Calculated properties

[BEEF-vdW] RbAgZnS2 (C2/c): CBM effective mass = 0.20 m_0
[MS0] KAuI2 (P63/mmc): CBM effective mass = 0.54 m_0
[DFT (PBEsol)] InGa2AlSbP3 (#6): CBM effective mass = 0.12 m_0
[r2SCAN meta-GGA] Cs2AgAuCd2Se4 (C2/m): CBM effective mass = 0.31 m_0